We ran LDA on r2SCAN+rVV10 geometries on a free-standing (-101) film of 8 cation layers cut from monoclinic (P21/c) HfO2 (with 3 HF taken up on each face per 35 Å² cell) (remark: not checked against measurements) and found that its surface energy σ (mean of both faces, relative to the crystal and free HF at 0 K) is -1.2 J m-2, its formation energy relative to monoclinic P21/c bulk and gas-phase HF at 0 K is -330.0 meV per cation and its average adsorption energy E_ads per HF molecule, referenced to the clean slab (negative if favourable) is -2.117 eV.
When the reaction [C5H9O2]* + Hf(NMe2)4 → NMe2* + [C5H9O2]Hf(NMe2)3* (Hf(NMe2)4 = tetrakis(dimethylamido)hafnium) at a full inhibitor layer of pivalic acid (bound by tBuCOOH → C5H9O2* + ½ H2; 3.4 per nm²), less one molecule per cell, on bare Cu(111) (1.48 nm² cell, gas at 10 Pa) is calculated with transition-state theory on rev-vdW-DF2//r2SCAN+rVV10 (remark: not checked against measurements; a product has no bond to the surface, and might desorb; an unconfirmed saddle; the product can fall back, so it assumes a further step that takes 1 s; with estimated vibrations), the log10 of the net rate per site in s⁻¹ at 150 °C, for this reaction in the absence of competing ones is -11.8, the log10 of the net rate per site in s⁻¹ at 250 °C, for this reaction in the absence of competing ones is -10.6 and the log10 of the net rate per site in s⁻¹ at 350 °C, for this reaction in the absence of competing ones is -9.8.
When tricarbonyl(trimethylenemethane)ruthenium adsorbed on a full inhibitor layer of (dimethylamino)trimethylsilane (bound by SiMe3(NMe2) + H* → SiC3H9* + C2H7N; 2.8 per nm²), less one molecule per cell, on Cu2O(100) slab with 5.6 bridge-bonded OH per nm² (native Cu oxide model) (simulation cell cross-section 1.43 nm²) is calculated with transition-state theory on rev-vdW-DF2//r2SCAN+rVV10 (remark: not checked against measurements; with estimated vibrations), the kB T² d ln k_des/dT for molecular desorption at 250 °C is 0.47 eV, the common logarithm of k_des in s⁻¹ for the molecularly adsorbed species leaving intact at 150 °C is 11.9 and the common logarithm of k_des in s⁻¹ for the molecularly adsorbed species leaving intact at 250 °C is 13.0.
When Ru(CH2CCH2) adsorbed on the Ru(0001) surface is calculated with r2SCAN+rVV10//rev-vdW-DF2 (remark: the same calculation in rev-vdW-DF2 missed its lab check), the formation energy referenced to solid Ru and gas-phase CH4 and H2 is 3.72 eV.
We ran DFT-r2SCAN on an O atom (bonded to 1 In, 1 Ga and 2 Zn; 3.13 Å from the defect) at an O vacancy holding one H (charge +1; as H on metal; the missing O was bonded to 2 In and 2 Zn; nearest metals Zn at 1.9 Å, In at 2.1 Å, In at 2.9 Å, Zn at 3.1 Å and Ga at 3.1 Å) in amorphous phase of In-Ga-Zn-O with 3:1:2 cation stoichiometry (remark: not checked against measurements; a learned potential made the glass; without the cell's charged background, about 0.2 eV higher per unit of positive charge; with the core hole its sign may differ) and found that its initial-state O 1s core-level shift (CLS) from the mean O binding energy in the defect-free film is 0.42 eV and its ΔEB(O 1s, initial state) with respect to the same site in the defect-free cell is 0.32 eV.
We ran rev-vdW-DF2 on one Na atom on defect-free freestanding single-layer 1H-NbS2 (at its final position after adsorption) and found that its atoms-in-molecules (AIM) charge on Na is 0.89 e, its local magnetic moment on the Na atom from Hirshfeld partitioning is 0.00 μ_B, its total spin moment of the cell is 0 μ_B, its shortest Na–S interatomic distance is 2.76 angstrom and its shortest Na–Nb interatomic distance is 3.57 angstrom.
We ran PBEsol on HSE06 geometries on a Cr_Si center in 4H-SiC in P6_3mc (4H polytype, charge -1, spin 3/2, on the quasi-cubic site of Si, about Cs symmetry, nucleus: Si with 4 C at 1.85 to 1.91 Å, 3.12 Å from the atom with the most spin, mean of 2 alike) (remark: the isotropic part lacks core polarization) and found that its Fermi-contact hyperfine coupling a for silicon-29 is -10.9 MHz and its ²⁹Si anisotropic hyperfine parameter b (with A∥ = a + 2b) is -0.63 MHz.
We ran rev-vdW-DF2 on r2SCAN+rVV10 geometries on one Sn atom on free-standing monolayer 1H-MoSe2 with one Mo vacancy (remark: not checked against measurements; leaving the opening costs more) and found that its ΔE‡ for passage through the sheet from the most stable site is 1.73 eV.
We ran DFT-HSE06 on a Fe_Al center in zinc-blende AlP in F-43m (remark: this method missed its lab check on levels) and found that its zero-phonon line energy E_ZPL for capture of a hole by the defect with charge -1 is 1.18 eV, its lattice relaxation energy for hole capture by the -1 charge state is 0.16 eV, its mean phonon energy Eph for capture of a hole by the -1 charge state is 50 meV, its HR factor S, lower limit (h⁺ capture, charge state -1) is 3.1, its classical NMP hole-capture barrier (initial charge state -1) is 1.66 eV and its luminescence peak if a centre of charge -1 captures a hole radiatively is 1.02 eV.
We ran r2SCAN+rVV10 on the reaction Si-H + H2S → Si-SH + H2 of one molecule with one Si-H bond in hydrogenated amorphous silicon nitride (SiN:H) with 20% H (modelled as Si44N62H26) (mean over 3 typical bonds) (remark: barely checked against measurements; the glass is a bond-switching model; probably about 0.2 eV too low, to judge by coupled cluster on molecules; at some sites it includes the molecule's move from another atom, where it may react more easily) and found that its energy barrier relative to the most stable pre-reaction complex at the bond is 1.35 eV.
When an inhibitor layer of 1,3-diisopropylimidazol-2-ylidene (bound by IiPr + H* → C9H17N2*) on amorphous SiO2 with 4.1 OH per nm² (1.45 nm² cell) is calculated with optB88-vdW//r2SCAN+rVV10 (remark: r2SCAN+rVV10 missed its lab check on layers' densities and losses; one more molecule would fit; one patch of a glass that a learned potential made; the slab has a lower form), the differential reaction energy per molecule between coverages of 0 and 0.7 nm⁻² is -2.82 eV and the differential reaction energy per molecule between coverages of 0.7 and 1.4 nm⁻² is -2.06 eV.
We ran r2SCAN with HSE06 band edges on a W_i center in LiNbO3-type LiTaO3 (under the most favourable growth conditions for the dopant, Δμ_W = 0 eV relative to the elemental phase) (remark: a lower state may be missing; an unsure finite-size correction; the guest may have taken a host atom's site; not checked against measurements) and found that its formation energy (charge +6, Fermi level at VBM) is -18.12 eV, its formation energy (charge +5, Fermi level at VBM) is -15.05 eV, its formation energy (charge +4, Fermi level at VBM) is -11.65 eV and its defect formation enthalpy with the Fermi energy at midgap is -1.81 eV.
When an O atom (bonded to 3 Ga; 2.19 Å from the defect) at interstitial H (charge -1; as a hydroxyl; nearest metals Ga at 2.3 Å, Zn at 2.8 Å, Ga at 3.0 Å, Ga at 3.1 Å and Ga at 3.1 Å) in amorphous gallium-zinc oxide (5:1 Ga:Zn) is calculated with DFT-r2SCAN (remark: such values missed their lab check; a learned potential made the glass; metals trap two of the electrons, and in HSE06 such forms are almost never as stable as charge +1), the ¹⁷O C_Q is 3.94 MHz and the EFG asymmetry parameter η is 0.59.
We ran r2SCAN+rVV10//rev-vdW-DF2 on Al(C2H5)2Cl(ads) → Al(C2H5)Cl(ads) + C2H5(ads) on mixed-terminated (Al/Co) CoAl(110) (remark: the same calculation in rev-vdW-DF2 missed its lab check; the slab's lower magnetic state isn't used) and found that its Ea from the adsorbed reactant is 0.01 eV and its apparent activation energy relative to the gas-phase reactant is -1.97 eV.
We ran transition-state theory on HSE06-D3(BJ)//r2SCAN+rVV10 on bis(ethylcyclopentadienyl)ruthenium adsorbed on a full inhibitor layer of dichlorodimethylsilane (bound by SiMe2Cl2 + H* → SiC2H6Cl* + HCl; 2.6 per nm²) on amorphous Si3N4 surface with 4.3 NH2 nm⁻² and 4.3 NH nm⁻² (simulation cell cross-section 1.16 nm²) (remark: not checked against measurements; one patch of a glass that a learned potential made; the slab has a lower form; with estimated vibrations) and found that its kB T² d ln k_des/dT for molecular desorption at 250 °C is 0.78 eV, its common logarithm of k_des in s⁻¹ for the molecularly adsorbed species leaving intact at 150 °C is 9.0, its common logarithm of k_des in s⁻¹ for the molecularly adsorbed species leaving intact at 250 °C is 10.8 and its common logarithm of k_des in s⁻¹ for the molecularly adsorbed species leaving intact at 350 °C is 12.0.
We ran r2SCAN+rVV10//rev-vdW-DF2 on MoOI adsorbed on Mo(110) precovered with 6.2 O per nm² (1.12 nm² cell) (remark: the same calculation in rev-vdW-DF2 missed its lab check on clean surfaces; the layer rearranges into a higher form than its reference, and a lower one may exist) and found that its adsorbate binding energy (negative = attractive) is -5.58 eV and its change in adsorption energy relative to the clean surface (positive = weaker binding) is 1.05 eV.
When an O atom (neighbours Ga at 1.85 Å (which has 4 O), Ga at 1.89 Å (4 O), Zn at 1.91 Å (3 O)) in underdense amorphous InGaZnO4 of density 4.75 g/cm³ (defect-free, melt-quenched sample 2, broadened by 1 eV, energy scale aligned to the experimental peak of ZnO) is calculated with r2SCAN with a full core hole (remark: such values missed their lab check; a learned potential made the glass), the O K-edge XANES onset energy at σ = 0.25 Mb is 532.93 eV, the O K-edge XAS centroid (528–548 eV) is 538.39 eV, the E_peak (O K-edge XAS, peak 1 of 2) is 534.4 eV and the O K-edge XAS peak position (peak 2 of 2) is 541.1 eV.
We ran scalar-relativistic CCSD(T) on a pair of neutral B atoms in vacuum (lowest-energy electronic solution found, vs. two non-interacting atoms) (remark: not checked against measurements) and found that its interaction potential at an internuclear distance of 0.25 Å is 445.7 eV, its interaction potential at an internuclear distance of 0.3 Å is 298.5 eV, its interaction potential at an internuclear distance of 0.35 Å is 207.2 eV, its interaction potential at an internuclear distance of 0.4 Å is 148.8 eV, its interaction potential at an internuclear distance of 0.45 Å is 110.4 eV and its interaction potential at an internuclear distance of 0.5 Å is 84.41 eV.
When the aqueous cleavage of the Si-Si bond of SiH2(OH)-SiH2PH2 (a cluster model of phosphorus-doped silicon) by F⁻ (3 extra explicit H2O, [etchant] = 1 M, associative pathway) is calculated with LC-ωPBE-D3(BJ)/SMD//B3LYP-D4 (remark: this method missed its lab check; the change with temperature is unreliable), the decadic logarithm of the Eyring–Polanyi rate per bond in s⁻¹ at 80 °C with etchant at 1 mol dm⁻³ is 0.8.
We ran HSE06 ΔSCF on r2SCAN+rVV10 geometries on a surface Al atom (bonded to F and 3 O; 1.6 Å below the adsorbate-free surface's top heavy atom) beside intact adsorbed H2S on a-Al2O3 (7.2 F/nm²) (areal coverage of 0.90 per square nanometer) (remark: its lab check passed, but had no case like this; one small patch, and a learned potential made the glass; the surface is metastable, as it has a lower form; a bond of the surface opens) and found that its binding energy offset of the aluminum 2p3/2 photoemission peak from the substrate's own peak is -0.13 eV.
When SiH3N(CH3)2 adsorbed on Si-terminated TiSi(210) (axes b < c < a) is calculated with detailed balance with unit sticking on r2SCAN+rVV10//rev-vdW-DF2 (remark: the same calculation in rev-vdW-DF2 missed its lab check on binding energies), the log10 of the thermal desorption rate constant k_des in s⁻¹ at 200 °C is 1.2, the log10 of the thermal desorption rate constant k_des in s⁻¹ at 300 °C is 4.2 and the log10 of the thermal desorption rate constant k_des in s⁻¹ at 400 °C is 6.3.
We ran detailed balance with unit sticking on rev-vdW-DF2 on Al(CH3CH(CH2)CH3)2Cl on Al/Sc-terminated Al3Sc(111) (remark: this method missed its lab check on binding energies) and found that its log10 of the thermal desorption rate constant k_des in s⁻¹ at 200 °C is -1.0, its log10 of the thermal desorption rate constant k_des in s⁻¹ at 300 °C is 2.5 and its log10 of the thermal desorption rate constant k_des in s⁻¹ at 400 °C is 4.9.
When a Ga atom (neighbours O at 1.84, 1.85, 1.85 and 1.90 Å; nearest metal Ga at 3.03 Å; 4.43 Å from the defect) at an O vacancy (charge +1; the missing O was bonded to 3 Ga; nearest metals Ga at 1.5 Å, Ga at 2.0 Å, Ga at 2.9 Å, Zn at 3.4 Å and Ga at 3.5 Å) in amorphous gallium-zinc oxide (2:1 Ga:Zn) is calculated with HSE06 on r2SCAN geometries (remark: a learned potential made the glass; this form is never the stable one in HSE06), the local s spin magnetization inside the PAW sphere is 0.002 electrons, the p-orbital spin population in the atom's PAW sphere is 0.004 electrons and the d-orbital spin population in the atom's PAW sphere is 0.002 electrons.
We ran CCSD(T)//ωB97X-D3(BJ) on gaseous CI (name: iodomethylidyne radical) (remark: not checked against measurements) and found that its ionisation energy (vertical) is 8.43 eV, its vertical EA is 1.42 eV, its adiabatic electron affinity is 1.70 eV and its anion vertical electron detachment energy (VEDE) is 1.91 eV.